Computed values

1. Janus SnSeS: HSE06 + SOC undoped Seebeck coefficient at 900 K in the density-of-states scattering model -653 uV/K
2. Sr2MgP2 [Cmc21]: r²SCAN+rVV10 average phonon frequency of the Sr atoms 116 cm-1, average phonon frequency of the Mg atoms 244 cm-1, average phonon frequency of the P atoms 225 cm-1